## the reaction CH3CH2OH* → CH2CH2OH* + H* on Ir(111) precovered with 1.9 (EtCp) per nm², 1.61 nm² cell
r2SCAN+rVV10//rev-vdW-DF2 results
remark: the same calculation in rev-vdW-DF2 missed its lab check on clean surfaces' barriers; any barrier to entering the layer is left out
transition-state level on the energy profile, with the gas-phase reactant as zero: -0.03 eV